Calculated properties

crystal & space group & method & ΔEf [eV atom⁻¹] \\
\hline
Zr3O2 & R-3c & r2SCAN & -2.3 \\
KBa12Ir4 & Im-3 & r²SCAN+rVV10 & -0.1 \\
Ba2AlB4O9Cl & P42nm & r2SCAN & -2.9 \\
BeCdGe2As4 & Pc & r2SCAN & -0.2 \\